First-principles data

| Formula | Space group | System | Method | Valence band maximum below the vacuum level [eV] | measured |
|---|---|---|---|---|---|
| CuPt-ordered GaAlAs<sub>2</sub>(11-20) surface | R3m | film 6.1 angstroms in thickness | PBE | 5.20 | - |
| wurtzite ZnS | P63mc | (10-10) surface, 13.1 Å film | PBE | 5.96 | ZnS (phase not stated): ionisation energy 7.5 eV |